DFT results

We ran PW91 on the (11-20) facet of InGaBi2 (R-3m) (slab thickness = 6.4 Å) (remark: doubtful) and found that its density of electronic states g(E) within roughly 0.2 eV on either side of the Fermi level is 0.551 states/eV per atom.